First-principles data

| Formula | Space group | Method | Remark | Alloy formation enthalpy from the Ama2 parent compounds NaMg₂InSe₄ and LiMg₂InSe₄ [meV/atom] |
|---|---|---|---|---|
| NaLiMg₄In₂Se₈ | #6 | HSE06 | doubtful: it includes the strain energy of another functional's geometry | 4.279 |